{"formula": "Co3NiSi8", "sg": "Pm-3m", "case": "V_Co^0, 24-atom simulation cell", "xc": "rSCAN", "D(E) averaged from about 0.4 eV below to about 0.4 eV above EF [states/eV per atom]": 0.259}
{"formula": "SnSi13", "sg": "Cm", "case": "neutral Si interstitial, 42-atom cell, Sn-rich", "xc": "PET-OMat-S (machine-learned potential)", "defect formation energy [eV]": 2.66}
{"formula": "AuCu3-type LaTl3", "xc": "DFT-PBEsol", "ΔHf [eV atom⁻¹]": -0.40, "experiment": "formation enthalpy -181 kJ/mol (AuCu3 type, 298 K, calorimetry)"}
{"formula": "Pb2AlGa3O8", "sg": "P1", "xc": "DFT-PBEsol", "average bond length from Al to its 4 closest atoms [Å]": 1.771}
{"formula": "Ga2SeS", "sg": "P3m1", "xc": "SevenNet-l3i5+D3(BJ) (machine-learned potential)", "average volume per atom [Å^3/atom]": 23.0}
{"formula": "Sn2S3Se", "sg": "C2/m", "case": "sheet, 1 layer", "xc": "r2SCAN+D3(BJ)", "mean NN distance [Å]": 2.586, "z_max − z_min of the atomic positions [Å]": 3.263, "lattice parameter a [Å]": 3.701, "cell parameter along the b axis [Å]": 12.79}
{"formula": "Li6Sb2Se3S3", "sg": "P1", "xc": "DFT-PBE", "average volume per atom [Å^3/atom]": 22.2}
{"formula": "Nb2CS2", "sg": "R-3m", "case": "P_S, substitution level 1/14", "xc": "r2SCAN+D3(BJ)", "substitution energy E_sub [eV]": 1.79}
{"formula": "CdCl2", "case": "V_Cl^0 in a sheet, +0.8% in-plane biaxial strain, 36-atom supercell", "xc": "DFT-PBEsol", "calculated maximum bandgap in the neighbourhood of the Fermi energy [eV]": 2.699, "calculated occupied-unoccupied gap [eV]": 0.380}
{"formula": "Al3GaTe4", "sg": "I-42m", "xc": "DFT-PBEsol", "max. Γ phonon freq. (computed cell) [cm⁻¹]": 300.8}
{"formula": "CoNi3Si4", "sg": "Pm", "case": "Fe_Co, +2% biaxial strain in the (100) plane (indexed on the ordered cell), 1 in 4", "xc": "DFT-PBEsol", "lattice parameter a [Å]": 5.044, "cell parameter along the b axis [Å]": 3.304, "cell length c [Å]": 5.738, "average nearest-neighbor distance at the 10-coordinate dopant site [Å]": 2.459, "volume change per atom [%]": -0.041}
{"formula": "YCo2Ge2", "sg": "I4/mmm", "case": "Fe_Co, substitution level 1/10", "xc": "DFT-PBEsol", "D(E) averaged from about 0.4 eV below to about 0.4 eV above EF [states/eV per atom]": 0.690}
{"formula": "Mg4CdS5", "sg": "R3m", "xc": "DFT-PBE", "calculated maximum bandgap in the neighbourhood of the Fermi energy [eV]": 2.232, "calculated occupied-unoccupied gap [eV]": 2.232}
{"formula": "w-BN", "sg": "P63mc", "case": "(11-20) surface, 5.1 Å film", "xc": "PET-OMAD-S (machine-learned potential)", "surface formation energy [J/m²]": 2.41}
{"formula": "CdHg4Te5 (11-20) surface", "sg": "R3m", "case": "9.2 Å thick film", "xc": "DFT-PBEsol", "IP [eV]": 4.96}
{"formula": "β-Si3N4 (0001) surface", "case": "7.3 Å thick film", "xc": "PBE+D3(BJ)", "remark": "doubtful: it includes the strain energy of another functional's geometry", "surface formation energy [J/m²]": 3.07, "experiment": "Si3N4 (phase not stated): mean surface energy 1.8 J/m² (clean powder)"}